## ferroelectric o-phase (Pca21) HfO2 (001) layer between two grounded W (110) contacts, single-domain ferroelectric 4 cation planes thick, misfit taken up by straining bcc W, abrupt interfaces, taking P = 0 for cubic fluorite
r2SCAN+rVV10 results
remark: not checked against measurements; rough, as the film has no bulk-like middle
out-of-plane polarization in the film's middle as a share of the bulk's: 112 %

## an isolated pair of neutral In and Bi atoms, lowest electronic state found, relative to the separate atoms
scalar-relativistic ωB97M-V results
remark: not checked against measurements; lacks spin-orbit coupling, which matters here
interaction energy (2 Å apart): 4.058 eV
interaction energy (2.2 Å apart): 1.026 eV
interaction energy (2.4 Å apart): -0.556 eV
interaction energy (2.6 Å apart): -1.153 eV

## gaseous BH2(NHtBu)⁺, doublet, cation of: (tert-butylamino)borane
ωB97X-D3(BJ) results
zero-point energy: 4.307 eV

## InGaZnO4 (amorphous, quench rate = 3 K/ps), Zn atom (neighbours O at 1.92, 2.10 and 2.11 Å; H at 1.58 Å; nearest metal Ga at 2.94 Å; 1.58 Å from the defect) at an O vacancy holding one H (charge -1; as H on metal; the missing O was bonded to 1 Ga and 3 Zn; nearest metals Zn at 2.0 Å, Ga at 2.0 Å, In at 2.1 Å, Zn at 2.8 Å and Ga at 2.9 Å)
HSE06 on r2SCAN geometries results
remark: such values missed their lab check; a learned potential made the glass; metals trap two of the electrons, and in HSE06 such forms are almost never as stable as charge +1
quadrupole coupling C_Q of ⁶⁷Zn: -39.0 MHz
field-gradient asymmetry η: 0.84